Simulation summary

Within r²SCAN, CuPdOSe in P4/nmm, #129 is found to have a dip position in the reflection spectrum of 520 nm and a reflectance at the local minimum of the reflection spectrum of 43 %.